Computed values

* gas-phase reaction Hf(N(CH3)2)4 + Si(NH2)4 → Hf(NHSi(NH2)3)(N(CH3)2)3 + HN(CH3)2, second reactant: a molecular model of an amino group; surface modeled: silicon nitride: ωB97X-D3(BJ) (remark: the new group bends back onto the metal, which a surface may not allow) length of the newly formed Hf–N bond in the first product 2.11 Å, Hf-N Mayer BO (bond formed, product 1) 0.91, Hirshfeld charge q(Hf) in the first product 0.68 e
* gas-phase reaction InEt3 → InEt2 + Et: ωB97M-V//PBE0-D3(BJ) in PySCF (remark: not checked against measurements) BDE at 298 K 241.9 kJ/mol